α-cristobalite SiO2(101) with 4.9 single silanols per nm², band of the antisymmetric N-C stretch of CH2 bonded to C and N (mixed with the rock of CH3 bonded to C; rock of CH2 bonded to C and N; one mode per cell) at the reacting site after the step O-SiMe3* + SiH2(NEt2)2 → O-SiH2(NEt2)* + SiMe3(NEt2) (earlier: SiMe3(NMe2) binds at O-H and loses NMe2 as HNMe2), 1.6 nm² cell / rev-vdW-DF2 (remark: the product may have lower forms) / average interatomic distance in the bonds that stretch 1.485 Å